Computed values

Formula & System & Theory & Remark & E$_{CBM}$ - E(2+/0) [eV] & Depth of the ε(+2/0) transition level below the CBM, after any downhill hop at each charge [eV] & E$_{CBM}$ − E(+2/0) with both charge states at the same site [eV] \\
\hline
oxygen vacancy (V_O) in amorphous gallium zinc oxide with Ga:Zn = 1:2 & site mean & HISS & a learned potential made the glass; not checked against measurements & 0.58 & 0.45 & 0.76 \\